Relaxed structures from a DFT study of these cases:
- a regular Ge-Ge bond with added 2 F near the interface of nitrided GeO2 on Ge(001)
- a regular Ge-Ge bond near the interface of nitrided GeO2 on Ge(001)

They can include metastable forms and reference structures, such as a clean host or a free molecule. Learned potentials proposed many of the starting structures, and made any amorphous part.

A periodic cell (F2Ge125H4N8O56), relaxed in r2SCAN:
195
Lattice="11.3532 0 0 0 11.3532 0 0.4159 -0.037 28.0251" pbc="T T T"
O 5.532 0.081 0.178
O 5.665 5.436 0.251
O 0.021 6.813 0.404
Ge 10.347 3.99 0.593
Ge 6.923 6.62 0.733
Ge 4.521 10.09 0.847
Ge 1.198 0.943 0.922
Ge 4.433 4.412 1.036
Ge 10.707 10.581 1.017
Ge 7.293 1.558 1.156
Ge 1.581 7.275 1.17
F 8.529 2.892 1.466
Ge 8.805 5.593 1.992
Ge 5.864 8.447 2.111
Ge 0.199 2.725 2.273
Ge 2.968 11.308 2.306
Ge 8.776 11.343 2.306
Ge 5.711 2.855 2.433
Ge 2.922 5.687 2.414
Ge 0.25 8.811 2.446
Ge 10.102 7.134 3.532
Ge 7.326 4.324 3.631
Ge 7.304 9.846 3.592
Ge 1.554 4.172 3.723
Ge 4.415 7.159 3.69
Ge 4.338 1.385 3.761
Ge 10.075 1.466 3.773
Ge 1.669 10.03 3.93
Ge 0.129 5.682 5.029
Ge 5.867 11.298 5.043
Ge 8.659 2.901 5.129
Ge 5.881 5.73 5.061
Ge 8.693 8.471 5.067
Ge 0.161 0.088 5.205
Ge 2.963 2.817 5.189
Ge 3.061 8.523 5.209
Ge 7.261 1.404 6.483
Ge 4.449 4.279 6.488
Ge 10.092 4.304 6.53
Ge 1.579 7.053 6.501
Ge 7.26 7.121 6.532
Ge 10.107 9.922 6.511
Ge 1.558 1.454 6.644
Ge 4.482 9.946 6.572
Ge 8.686 0.002 7.923
Ge 5.839 2.828 7.897
Ge 3.015 5.666 7.937
Ge 8.679 5.71 7.934
Ge 0.178 8.495 7.912
Ge 3.018 -0.005 7.958
Ge 0.137 2.894 7.996
Ge 5.866 8.522 7.99
Ge 4.425 1.427 9.343
Ge 7.251 4.269 9.306
Ge 10.107 7.113 9.349
Ge 1.609 9.89 9.348
Ge 10.076 1.435 9.389
Ge 1.595 4.271 9.389
Ge 4.417 7.091 9.389
Ge 7.29 9.954 9.372
Ge 5.845 0.017 10.749
Ge 0.182 11.312 10.736
Ge 3.01 2.816 10.772
Ge 8.631 2.897 10.766
Ge 5.853 5.65 10.772
Ge 0.174 5.714 10.767
Ge 3.005 8.504 10.833
Ge 8.701 8.523 10.771
Ge 1.612 1.345 12.16
Ge 7.184 1.491 12.164
Ge 4.433 4.219 12.187
Ge 10.064 4.338 12.166
Ge 7.284 7.093 12.176
Ge 4.482 9.943 12.206
Ge 10.129 9.913 12.188
Ge 1.563 7.076 12.252
Ge 8.662 0.072 13.44
Ge 11.464 2.799 13.419
Ge 3.078 -0.013 13.644
Ge 3.02 5.601 13.59
Ge 5.897 8.494 13.616
Ge 5.763 2.813 13.709
Ge 8.688 5.769 13.682
Ge 11.478 8.473 13.691
Ge 10.037 1.466 14.868
Ge 1.518 4.102 14.854
Ge 7.347 10.036 14.909
Ge 7.275 4.251 15
Ge 4.442 7.046 14.983
Ge 1.648 9.895 14.999
Ge 4.379 1.371 15.252
Ge 9.992 7.211 15.283
Ge 11.558 0.091 16.151
Ge 0.339 5.707 16.23
Ge 8.716 2.876 16.352
Ge 5.986 5.785 16.393
Ge 2.767 8.139 16.359
Ge 2.514 2.546 16.503
Ge 9.056 9.267 16.492
Ge 5.973 11.274 16.509
O 1.682 6.778 16.582
O 7.146 7.077 16.852
N 1.213 1.332 17.191
H 9.647 3.718 17.215
N 10.455 10.316 17.179
O 4.958 10.177 17.484
Ge 7.226 1.602 17.782
O 11.511 4.779 17.76
N 2.934 3.604 18.011
O 5.371 5.252 17.974
O 5.691 2.468 18.092
O 3.211 8.203 18.064
N 8.077 9.383 18.086
Ge 7.321 7.769 18.47
Ge 4.669 3.78 18.612
Ge 4.567 9.021 18.745
Ge 1.552 0.642 18.834
Ge 1.516 4.437 18.835
Ge 11.1 9.624 18.778
O 1.382 10.245 18.785
O 11.243 7.886 18.874
O 5.764 7.849 19.226
O 3.208 0.956 19.282
N 8.194 1.131 19.319
O 8.44 6.754 19.302
Ge 8.416 10.621 19.458
O 1.893 5.959 19.594
O 8.623 4.001 19.805
O 0.434 0.925 20.141
O 10.012 10.178 20.053
O 0.821 3.601 20.194
Ge 0.528 6.89 20.176
O 4.128 9.707 20.28
O 4.742 3.787 20.365
Ge 8.893 5.598 20.503
O 7.121 10.106 20.499
Ge 3.897 0.022 20.6
Ge 8.444 2.441 20.64
O 5.387 0.876 20.869
O 10.573 5.937 20.872
Ge 11.599 2.307 21.175
Ge 5.365 2.539 21.437
O 1.279 7.865 21.403
O 9.903 2.319 21.626
O 7.078 2.737 21.746
O 2.867 0.099 21.996
O 7.92 5.73 21.952
Ge 7.142 9.982 22.235
O 8.158 8.559 22.431
O 1.213 2.285 22.646
O 4.193 2.567 22.767
H 5.75 9.908 22.808
O 8.068 0.008 22.851
Ge 2.765 1.539 22.99
Ge 7.617 7.042 23.064
Ge 1.588 7.518 23.077
O 5.894 7.193 23.311
O 1.619 5.754 23.378
O 3.181 8.127 23.512
O 11.635 8.478 23.757
Ge 4.518 7.349 24.352
O 8.583 6.834 24.485
Ge 8.405 0.105 24.568
O 2.865 0.907 24.607
O 4.126 5.705 24.807
Ge 2.442 5.231 24.87
O 9.291 9.986 24.934
O 9.125 1.643 24.978
Ge 10.954 9.451 25.027
O 2.508 3.535 25.292
O 11.709 11.027 25.25
O 6.806 11.282 25.343
Ge 1.951 0.05 25.832
O 4.912 8.311 25.762
N 7.975 4.263 25.869
O 1.72 6.424 25.934
H 6.973 4.195 26.01
Ge 8.612 5.942 25.967
O 4.9 1.907 26.12
O 2.525 9.791 26.206
O 10.306 5.639 26.329
Ge 8.804 2.717 26.357
O 10.99 8.4 26.416
Ge 3.326 2.602 26.587
Ge 6.225 0.914 26.669
Ge 11.566 6.776 26.706
Ge 3.855 8.962 27.014
O 7.908 7.048 27.141
N 2.2 1.255 27.183
O 10.289 2.911 27.241
N 7.605 1.821 27.38
H 10.653 10.099 27.676
O 3.73 3.747 27.837
F 0.945 4.381 27.802
O 3.168 7.621 27.924

A periodic cell (F2Ge125H4N8O56, charge +1, net moment 1 μB), relaxed in r2SCAN:
195
Lattice="11.3532 0 0 0 11.3532 0 0.4159 -0.037 28.0251" pbc="T T T"
O 5.549 0.061 0.106
O 5.654 5.456 0.162
Ge 9.954 4.719 0.527
Ge 1.193 0.914 0.716
Ge 6.91 6.582 0.747
Ge 4.508 10.084 0.763
Ge 4.439 4.38 0.926
Ge 10.638 10.559 0.882
Ge 1.415 7.004 0.976
Ge 7.497 1.655 1.202
F 0.037 3.9 1.239
F 8.871 2.861 1.446
Ge 5.858 8.475 2.043
Ge 0.08 8.636 2.189
Ge 2.904 11.275 2.216
Ge 2.908 5.604 2.345
Ge 8.528 5.665 2.342
Ge 8.813 11.302 2.315
Ge 5.721 2.813 2.354
Ge 0.585 2.365 2.601
Ge 4.402 7.128 3.605
Ge 10.083 7.114 3.621
Ge 7.304 9.825 3.574
Ge 4.328 1.324 3.686
Ge 1.589 9.852 3.719
Ge 10.067 1.4 3.818
Ge 1.633 4.171 3.833
Ge 7.202 4.183 3.775
Ge 5.853 11.263 5.013
Ge 0.133 5.649 5.079
Ge 5.805 5.702 5.084
Ge 3.015 8.466 5.12
Ge 8.668 8.476 5.102
Ge 0.179 11.3 5.137
Ge 3.039 2.758 5.216
Ge 8.646 2.814 5.193
Ge 7.235 1.33 6.517
Ge 4.452 4.235 6.548
Ge 10.084 4.254 6.547
Ge 1.589 7.026 6.517
Ge 7.238 7.083 6.527
Ge 4.442 9.896 6.509
Ge 10.112 9.884 6.536
Ge 1.568 1.357 6.582
Ge 5.855 2.79 7.932
Ge 8.667 5.673 7.936
Ge 0.183 8.457 7.928
Ge 3.017 11.295 7.943
Ge 8.683 11.309 7.944
Ge 0.146 2.809 7.96
Ge 3.002 5.627 7.961
Ge 5.829 8.489 7.962
Ge 4.414 1.384 9.339
Ge 7.258 4.239 9.328
Ge 10.104 7.075 9.35
Ge 10.077 1.398 9.393
Ge 1.58 4.21 9.378
Ge 4.412 7.06 9.395
Ge 1.609 9.859 9.355
Ge 7.268 9.905 9.362
Ge 5.841 -0.015 10.745
Ge 0.183 11.282 10.742
Ge 3.006 2.778 10.772
Ge 8.646 2.872 10.776
Ge 5.852 5.625 10.781
Ge 0.172 5.669 10.761
Ge 3.005 8.476 10.839
Ge 8.689 8.486 10.764
Ge 1.612 1.315 12.166
Ge 7.184 1.464 12.157
Ge 4.427 4.194 12.187
Ge 10.069 4.316 12.176
Ge 7.286 7.065 12.186
Ge 4.482 9.92 12.208
Ge 10.122 9.88 12.179
Ge 1.566 7.041 12.251
Ge 8.666 0.048 13.43
Ge 11.475 2.781 13.417
Ge 3.031 5.584 13.606
Ge 5.905 8.482 13.615
Ge 3.081 11.32 13.648
Ge 5.766 2.796 13.703
Ge 8.7 5.753 13.691
Ge 11.471 8.443 13.684
Ge 10.039 1.451 14.849
Ge 1.51 4.094 14.857
Ge 7.345 10.032 14.909
Ge 7.281 4.237 14.996
Ge 4.464 7.046 14.994
Ge 1.637 9.874 14.987
Ge 4.377 1.369 15.248
Ge 9.986 7.208 15.303
Ge 11.559 0.09 16.134
Ge 0.328 5.688 16.245
Ge 8.726 2.855 16.339
Ge 2.755 8.123 16.345
Ge 6.031 5.798 16.397
Ge 2.518 2.553 16.496
Ge 9.043 9.28 16.509
Ge 5.965 11.272 16.498
O 1.706 6.732 16.554
O 7.245 7.025 16.909
N 1.21 1.338 17.168
H 9.663 3.691 17.203
N 10.448 10.333 17.175
O 4.942 10.143 17.425
Ge 7.238 1.589 17.775
O 11.524 4.773 17.792
O 5.709 2.484 18.037
N 2.958 3.627 17.993
O 5.386 5.274 17.962
O 3.164 8.214 18.058
N 8.064 9.413 18.113
Ge 7.32 7.793 18.502
Ge 4.697 3.792 18.579
Ge 4.539 9.02 18.71
Ge 1.556 0.655 18.811
Ge 1.559 4.467 18.842
O 11.202 7.889 18.816
Ge 11.107 9.636 18.76
O 1.387 10.257 18.786
O 3.229 0.961 19.198
O 5.735 7.854 19.189
N 8.209 1.148 19.327
O 8.386 6.899 19.519
Ge 8.446 10.637 19.49
O 1.889 6.014 19.583
O 8.549 4.065 19.835
O 0.434 0.98 20.106
Ge 0.48 6.9 20.124
O 10.052 10.195 20.055
O 4.159 9.732 20.247
O 0.997 3.625 20.26
O 4.828 3.822 20.328
Ge 3.93 0.052 20.525
Ge 8.472 2.473 20.631
Ge 8.864 5.631 20.581
O 7.246 10.12 20.639
O 5.421 0.904 20.791
O 10.575 5.897 20.845
Ge 11.649 2.343 21.173
Ge 5.415 2.555 21.389
O 1.139 7.938 21.365
O 9.947 2.413 21.598
O 7.12 2.701 21.775
O 2.873 0.155 21.894
O 7.973 5.756 22.103
Ge 7.33 10.076 22.376
O 1.235 2.272 22.671
O 4.234 2.608 22.705
O 8.21 8.571 22.664
Ge 2.822 1.567 22.926
O 5.643 7.458 22.89
O 8.418 -0.001 22.97
Ge 7.363 7.105 23.027
Ge 1.508 7.491 22.994
H 5.955 10.179 22.984
O 1.641 5.719 23.196
O 3.014 8.196 23.537
O 11.526 8.234 23.878
Ge 4.456 7.415 24.169
O 3.077 0.847 24.497
O 4.173 5.723 24.547
Ge 2.524 5.155 24.63
Ge 8.664 0.096 24.7
O 7.466 6.827 24.747
O 0.521 10.982 25.039
O 2.66 3.471 25.091
Ge 11.102 9.409 25.1
O 9.485 1.569 25.194
H 7.086 4.001 25.157
O 9.433 9.934 25.179
O 7.018 0.023 25.372
O 10.202 5.997 25.362
N 8.031 4.152 25.489
Ge 2.091 0.037 25.687
Ge 8.485 5.865 25.749
O 4.872 8.229 25.674
O 1.718 6.121 25.851
O 5.092 1.992 26.091
O 2.578 9.786 26.158
Ge 8.889 2.807 26.315
Ge 11.494 6.67 26.292
Ge 3.456 2.593 26.441
O 11.359 8.395 26.533
Ge 6.376 0.969 26.695
N 2.291 1.274 27.011
Ge 3.834 8.858 26.956
O 10.225 3.671 27.108
N 7.761 1.899 27.424
O 8.444 6.58 27.37
H 10.38 10.254 27.569
O 3.7 3.773 27.719
O 2.993 7.536 27.804
O 11.568 6.089 28.015

A periodic cell (F2Ge125H4N8O56), relaxed in r2SCAN:
195
Lattice="11.3532 0 0 0 11.3532 0 0.4159 -0.037 28.0251" pbc="T T T"
O 11.147 6.157 0.017
O 5.531 0.051 0.113
O 5.653 5.462 0.194
Ge 1.133 0.993 0.624
Ge 10.03 4.669 0.582
Ge 6.91 6.589 0.782
Ge 4.466 10.102 0.816
Ge 4.43 4.375 0.933
Ge 10.619 10.538 0.875
Ge 1.409 7.013 0.991
Ge 7.502 1.64 1.234
F 0.124 3.926 1.231
F 8.873 2.854 1.464
Ge 5.845 8.477 2.064
Ge 0.073 8.64 2.21
Ge 2.803 11.348 2.219
Ge 8.549 5.647 2.337
Ge 8.824 11.292 2.342
Ge 5.71 2.803 2.365
Ge 2.88 5.585 2.357
Ge 0.772 2.117 2.791
Ge 4.38 7.12 3.607
Ge 10.072 7.12 3.635
Ge 7.291 9.832 3.591
Ge 4.295 1.327 3.698
Ge 1.572 9.866 3.737
Ge 10.05 1.425 3.836
Ge 1.567 4.162 3.829
Ge 7.187 4.191 3.778
Ge 5.836 11.271 5.016
Ge 0.118 5.662 5.089
Ge 5.789 5.707 5.087
Ge 2.994 8.46 5.119
Ge 8.653 8.481 5.113
Ge 3.02 2.79 5.219
Ge 8.608 2.815 5.201
Ge 0.143 11.299 5.153
Ge 7.212 1.333 6.531
Ge 10.065 4.253 6.543
Ge 1.575 7.03 6.53
Ge 7.225 7.084 6.53
Ge 4.426 9.893 6.505
Ge 1.558 1.359 6.575
Ge 4.445 4.238 6.56
Ge 10.101 9.877 6.557
Ge 5.84 2.792 7.947
Ge 8.656 5.671 7.937
Ge 0.171 8.454 7.944
Ge 3.003 11.297 7.937
Ge 8.67 11.31 7.95
Ge 0.133 2.809 7.954
Ge 2.992 5.629 7.967
Ge 5.816 8.492 7.962
Ge 4.395 1.384 9.341
Ge 7.248 4.242 9.333
Ge 10.067 1.401 9.393
Ge 1.565 4.21 9.376
Ge 4.399 7.065 9.398
Ge 10.089 7.071 9.355
Ge 1.598 9.865 9.357
Ge 7.254 9.908 9.365
Ge 5.827 -0.01 10.744
Ge 0.174 11.287 10.744
Ge 2.99 2.779 10.773
Ge 8.637 2.875 10.778
Ge 5.842 5.63 10.783
Ge 0.16 5.668 10.762
Ge 2.994 8.482 10.84
Ge 8.677 8.488 10.765
Ge 1.601 1.318 12.17
Ge 7.173 1.467 12.154
Ge 4.416 4.194 12.184
Ge 10.059 4.318 12.178
Ge 1.554 7.044 12.246
Ge 7.275 7.07 12.188
Ge 4.472 9.925 12.208
Ge 10.114 9.881 12.176
Ge 8.658 0.051 13.423
Ge 11.467 2.787 13.417
Ge 3.022 5.589 13.597
Ge 5.897 8.491 13.614
Ge 3.072 11.322 13.649
Ge 5.758 2.798 13.702
Ge 8.691 5.757 13.691
Ge 11.463 8.446 13.683
Ge 10.029 1.453 14.84
Ge 1.504 4.104 14.852
Ge 7.341 10.039 14.907
Ge 7.274 4.24 14.995
Ge 4.452 7.051 14.984
Ge 1.631 9.874 14.988
Ge 4.369 1.371 15.246
Ge 9.978 7.213 15.302
Ge 11.549 0.094 16.122
Ge 0.321 5.694 16.243
Ge 8.72 2.855 16.333
Ge 2.752 8.123 16.349
Ge 6.02 5.809 16.383
Ge 2.512 2.56 16.484
Ge 9.037 9.286 16.509
Ge 5.959 11.273 16.493
O 1.694 6.739 16.566
O 7.222 7.048 16.895
N 1.198 1.348 17.15
H 9.657 3.687 17.201
N 10.442 10.34 17.172
O 4.962 10.106 17.403
Ge 7.236 1.589 17.77
O 11.516 4.774 17.788
O 5.361 5.295 17.947
O 5.721 2.513 18.017
N 2.951 3.625 17.991
O 3.174 8.202 18.063
N 8.067 9.416 18.122
Ge 7.323 7.793 18.497
Ge 4.693 3.805 18.564
Ge 4.551 9.008 18.708
Ge 1.57 0.656 18.782
Ge 1.553 4.47 18.835
O 11.208 7.898 18.817
Ge 11.11 9.644 18.752
O 1.392 10.259 18.766
O 3.262 0.937 19.108
O 5.749 7.852 19.209
N 8.216 1.151 19.319
O 8.409 6.872 19.467
Ge 8.451 10.641 19.495
O 1.893 6.018 19.569
O 8.585 4.065 19.832
O 0.462 0.993 20.084
Ge 0.495 6.912 20.122
O 10.063 10.208 20.052
O 4.184 9.748 20.234
O 0.985 3.646 20.262
O 4.842 3.84 20.312
Ge 3.952 0.074 20.47
Ge 8.491 2.473 20.621
Ge 8.877 5.638 20.574
O 5.438 0.928 20.741
O 7.265 10.132 20.66
O 10.583 5.926 20.856
Ge 11.666 2.342 21.167
Ge 5.433 2.57 21.367
O 1.182 7.942 21.352
O 9.963 2.391 21.59
O 2.853 0.215 21.797
O 7.136 2.709 21.758
O 7.961 5.766 22.076
Ge 7.353 10.08 22.399
O 1.25 2.284 22.665
O 4.255 2.617 22.677
O 8.219 8.564 22.672
Ge 2.843 1.575 22.899
O 5.644 7.464 22.896
O 8.441 0 22.992
Ge 7.362 7.101 23.033
Ge 1.526 7.493 22.99
H 5.973 10.187 22.997
O 1.662 5.72 23.178
O 3.024 8.197 23.549
O 11.526 8.236 23.839
Ge 4.467 7.417 24.19
O 3.143 0.765 24.407
O 4.176 5.723 24.548
Ge 2.534 5.133 24.612
Ge 8.691 0.097 24.727
O 7.456 6.799 24.743
O 2.72 3.438 25.025
O 0.566 10.969 24.997
Ge 11.139 9.403 25.085
O 9.49 1.584 25.212
O 9.472 9.934 25.181
H 7.052 4.007 25.312
O 7.049 -0.004 25.398
O 10.181 6.016 25.394
Ge 2.148 0.017 25.632
N 8.021 4.16 25.563
O 4.891 8.21 25.697
Ge 8.47 5.881 25.796
O 1.686 6.014 25.859
O 5.133 1.982 26.062
O 2.626 9.773 26.121
Ge 11.5 6.652 26.315
Ge 3.498 2.589 26.411
Ge 8.902 2.808 26.362
O 11.425 8.387 26.506
Ge 6.393 0.949 26.714
N 2.329 1.271 26.927
Ge 3.847 8.848 26.983
O 10.254 3.66 27.133
N 7.777 1.875 27.45
O 8.389 6.672 27.371
H 10.275 10.126 27.629
O 3.736 3.781 27.674
O 2.944 7.524 27.767

A periodic cell (F2Ge125H4N8O56, charge +2), relaxed in r2SCAN:
195
Lattice="11.3532 0 0 0 11.3532 0 0.4159 -0.037 28.0251" pbc="T T T"
O 5.591 0.077 0.111
O 5.629 5.435 0.155
Ge 9.807 4.846 0.438
Ge 6.915 6.521 0.724
Ge 4.542 10.095 0.728
Ge 1.224 0.88 0.823
Ge 4.423 4.365 0.936
Ge 10.655 10.58 0.895
Ge 1.415 7.003 0.969
Ge 7.488 1.674 1.165
F 11.278 3.953 1.246
F 8.843 2.876 1.455
Ge 5.878 8.473 2
Ge 0.102 8.646 2.191
Ge 2.977 11.242 2.241
Ge 2.918 5.613 2.348
Ge 8.808 11.33 2.301
Ge 5.728 2.814 2.355
Ge 8.514 5.673 2.381
Ge 0.437 2.553 2.452
Ge 4.427 7.129 3.593
Ge 10.085 7.127 3.623
Ge 7.322 9.816 3.555
Ge 4.362 1.327 3.702
Ge 1.614 9.846 3.728
Ge 10.082 1.413 3.8
Ge 1.664 4.152 3.82
Ge 7.205 4.17 3.793
Ge 5.876 11.252 5.016
Ge 0.146 5.636 5.062
Ge 5.816 5.701 5.093
Ge 3.048 8.467 5.126
Ge 8.678 8.484 5.109
Ge 0.205 11.314 5.13
Ge 3.053 2.744 5.225
Ge 8.674 2.815 5.202
Ge 7.255 1.327 6.517
Ge 1.605 7.021 6.502
Ge 7.248 7.088 6.535
Ge 4.462 9.901 6.521
Ge 10.121 9.902 6.531
Ge 1.578 1.36 6.598
Ge 4.456 4.24 6.553
Ge 10.098 4.264 6.555
Ge 5.868 2.792 7.931
Ge 8.68 5.682 7.947
Ge 0.198 8.463 7.915
Ge 0.159 2.821 7.972
Ge 3.009 5.631 7.969
Ge 5.844 8.492 7.975
Ge 3.034 11.3 7.956
Ge 8.697 11.315 7.956
Ge 7.27 4.241 9.334
Ge 4.432 1.39 9.352
Ge 10.089 1.406 9.403
Ge 1.593 4.218 9.393
Ge 4.423 7.064 9.404
Ge 10.122 7.085 9.357
Ge 1.624 9.857 9.361
Ge 7.282 9.909 9.375
Ge 0.196 11.284 10.746
Ge 5.856 -0.012 10.761
Ge 3.022 2.787 10.784
Ge 8.657 2.877 10.79
Ge 5.865 5.629 10.789
Ge 0.187 5.677 10.778
Ge 8.703 8.491 10.774
Ge 3.018 8.478 10.853
Ge 1.623 1.321 12.173
Ge 7.198 1.469 12.174
Ge 4.439 4.205 12.203
Ge 10.079 4.322 12.191
Ge 7.298 7.069 12.197
Ge 4.492 9.924 12.225
Ge 10.131 9.887 12.19
Ge 1.584 7.044 12.274
Ge 11.484 2.784 13.432
Ge 8.679 0.054 13.453
Ge 3.053 5.591 13.639
Ge 5.917 8.484 13.632
Ge 5.777 2.804 13.715
Ge 8.709 5.757 13.708
Ge 11.477 8.449 13.693
Ge 3.089 11.328 13.661
Ge 10.051 1.457 14.876
Ge 1.523 4.092 14.876
Ge 7.355 10.034 14.929
Ge 7.288 4.242 15.014
Ge 4.49 7.053 15.038
Ge 1.639 9.882 14.994
Ge 4.386 1.38 15.259
Ge 9.998 7.212 15.319
Ge 11.568 0.091 16.163
Ge 0.339 5.687 16.262
Ge 8.732 2.865 16.362
Ge 6.058 5.793 16.446
Ge 2.752 8.134 16.353
Ge 2.526 2.553 16.524
Ge 9.05 9.278 16.532
Ge 5.973 11.288 16.511
O 1.719 6.731 16.561
O 7.317 6.962 16.988
N 1.23 1.328 17.198
H 9.666 3.709 17.222
N 10.45 10.338 17.201
O 4.911 10.217 17.461
Ge 7.235 1.603 17.799
O 11.531 4.772 17.809
N 2.96 3.631 18.019
O 5.404 5.252 17.999
O 5.689 2.457 18.084
O 3.121 8.277 18.068
N 8.064 9.411 18.13
Ge 7.311 7.801 18.548
Ge 4.695 3.782 18.619
Ge 4.51 9.062 18.717
O 11.172 7.897 18.839
Ge 11.093 9.648 18.797
Ge 1.529 0.675 18.863
Ge 1.563 4.473 18.867
O 1.368 10.276 18.857
O 5.689 7.865 19.139
O 3.178 1.005 19.329
N 8.186 1.161 19.363
Ge 8.429 10.646 19.505
O 1.882 6.031 19.594
O 8.283 6.973 19.711
O 8.48 4.091 19.876
O 0.358 1.02 20.111
Ge 0.463 6.899 20.132
O 10.027 10.201 20.086
O 1.026 3.636 20.3
O 4.137 9.737 20.275
O 4.813 3.815 20.371
Ge 3.897 0.045 20.608
Ge 8.842 5.637 20.642
O 7.202 10.113 20.621
Ge 8.434 2.491 20.665
O 10.566 5.87 20.83
O 5.391 0.894 20.879
Ge 11.616 2.373 21.193
Ge 5.379 2.555 21.448
O 1.1 7.934 21.389
O 9.916 2.475 21.628
O 7.091 2.714 21.832
O 2.876 0.112 22.015
O 8.051 5.737 22.232
Ge 7.279 10.073 22.354
O 1.192 2.26 22.695
O 8.2 8.595 22.66
O 4.186 2.614 22.758
O 8.356 0.01 22.947
O 5.673 7.427 22.936
Ge 2.777 1.568 22.979
Ge 1.501 7.485 23.006
H 5.907 10.153 22.973
Ge 7.398 7.123 23.079
O 1.614 5.715 23.243
O 3.023 8.182 23.516
O 11.537 8.226 23.923
Ge 4.449 7.397 24.174
H 7.784 3.903 24.361
O 2.972 0.938 24.607
O 4.168 5.708 24.561
Ge 8.614 0.081 24.673
Ge 2.512 5.176 24.675
O 7.572 6.897 24.811
Ge 11.047 9.413 25.104
O 0.459 10.989 25.073
O 9.483 1.523 25.176
O 2.569 3.506 25.188
O 9.373 9.918 25.156
N 8.042 4.086 25.326
O 10.275 5.965 25.301
O 6.974 0.056 25.361
Ge 8.555 5.771 25.659
O 4.853 8.237 25.672
Ge 2.008 0.045 25.754
O 1.771 6.237 25.872
O 4.991 1.947 26.139
Ge 8.882 2.789 26.25
O 2.531 9.791 26.185
Ge 11.507 6.703 26.259
Ge 3.376 2.577 26.488
O 11.271 8.409 26.551
Ge 6.347 1.006 26.687
Ge 3.824 8.882 26.944
N 2.193 1.268 27.106
O 10.165 3.675 27.111
N 7.727 1.964 27.396
O 8.556 6.203 27.398
H 10.475 10.343 27.539
O 3.639 3.731 27.791
O 3.038 7.577 27.869
O 11.536 6.098 27.979
